Calculated properties

| Compound | Space group | Functional | Mean electron mass [m_e] |
|---|---|---|---|
| Cd2Zn2SeTe3 | Cm | r2SCAN | 0.10 |